Computed values

We ran HSEsol on tetragonal ordered K1.25Na0.75S in P-42m and found that its atomic volume is 29 Å3/atom.
When tetragonal CuMn2RbSb2 in I4/mmm is calculated with r²SCAN+rVV10, the atomic volume is 28 Å3/atom.
When tetragonal FeZnCs2O4 in I-4 is calculated with r²SCAN+U, the atomic volume is 18 Å3/atom.
We ran DFT-r2SCAN on tetragonal Eu3SiO5 in I4/mcm and found that its atomic volume is 14 Å3/atom.
When SrGe2Br6 in R3 is calculated with optB88-vdW, the atomic volume is 33 Å3/atom.
We ran DFT-r2SCAN on monoclinic MnBa2IF5 in P21/m and found that its atomic volume is 20 Å3/atom.
We ran DFT-r2SCAN on hexagonal IrNiCo4 in P-6 and found that its atomic volume is 11 Å3/atom.
We ran r²SCAN+D4 on monoclinic NH4PBr4 in C2/m and found that its atomic volume is 21 Å3/atom.